[DFT (r2SCAN)] LiScF4 (I41/a), at 600 K: frequency below which heat is carried (50%) = 81 cm-1, frequency below which heat is carried (90%) = 355 cm-1
[r²SCAN and r²SCAN+rVV10] monoclinic ordered SnSe0.75S0.25 (Pm): largest Pockels coefficient = 4.00 pm/V, largest n3r = 215 pm/V, largest n3r over the permittivity along the field = 7.42 pm/V
[DFT (r2SCAN)] hexagonal DyInRh (P-62m) (remark: has imaginary modes; without LO-TO splitting): highest zone-center phonon frequency = 185 cm⁻¹
[r²SCAN+rVV10] C6H4CuN6O4 (C2/m) (remark: has imaginary modes; without LO-TO splitting): highest zone-center phonon frequency = 3276 cm⁻¹
[DFT (r2SCAN)] tetragonal O5SeSr2 (I4mm): formation energy = -2.06 eV per atom
[DFT (r2SCAN)] tetragonal ordered Cd0.5Zn0.5S (P-4m2): static dielectric constant = 9.0
[r²SCAN+rVV10] tetragonal Ba2S2Se2Zr (I4/mmm): mean on site force constant (Ba) = 51 N/m, mean on site force constant (Zr) = 181 N/m, mean on site force constant (Se) = 68 N/m, mean on site force constant (S) = 123 N/m
[DFT (r2SCAN)] BaSrMgSi2O7 (P21) (remark: without LO-TO splitting): highest zone-center phonon frequency = 995 cm⁻¹
[DFT (r2SCAN)] Heusler Cu2GaSc (Fm-3m): resistivity rise at 300 K = 0.35 % per K, resistivity at 77 K = 3.2 μΩ cm, resistivity of 8nm wire along best of three axes at 300 K = 29 μΩ cm, current weighted mean free path at 300 K = 8.1 nm, Drude lifetime at 300 K = 11 fs, electronic thermal conductivity by Wiedemann Franz at 300 K = 42 W/(m K)
[r²SCAN+rVV10] monoclinic BRb3S3 (P2_1/c): rms displacement at 298 K (S, a) = 0.165 Å, rms displacement at 298 K (S, b) = 0.160 Å, rms displacement at 298 K (S, c) = 0.144 Å
[DFT (r2SCAN)] orthorhombic Ag2AsNa4P (Amm2): rms displacement at 298 K (As, a) = 0.117 Å, rms displacement at 298 K (As, b) = 0.127 Å, rms displacement at 298 K (As, c) = 0.098 Å, rms displacement at 298 K (P, a) = 0.119 Å, rms displacement at 298 K (P, b) = 0.133 Å, rms displacement at 298 K (P, c) = 0.099 Å
[HSE06 + SOC] tetragonal ordered Cd0.5Zn0.5Te (P-4m2): undoped carriers of each sign (900 K) = 1.1e+15 per cm³
[DFT (r2SCAN)] monoclinic IrSb2 (P2_1/c): Frohlich coupling (hole) = 0.19, Frohlich coupling (electron) = 0.31
[DFT (r2SCAN)] ZnSiN2 (I-42d): refractive indices for light polarised (across c) = 2.213, refractive indices for light polarised (along c) = 2.182 [measured: ZnSiN2 (Pna21): refractive index 2.18 (film, at 676.4 nm, in the basal plane, TM guided mode, assumed to be n_y), refractive index 2.205 (film, at 676.4 nm, along c, TE max guided mode, assumed to be n_z)]
[DFT (r2SCAN)] Tm2AlSi2 (Immm): phonon energy below which half of the resistivity at 77 K lies = 14 meV
[DFT (r2SCAN)] atacamite-type Cd2ClH3O3: strongest infrared line = 3738 cm-1, strongest infrared line's intensity = 483 km/mol, total infrared intensity = 3051 km/mol, highest polar longitudinal frequency = 3765 cm-1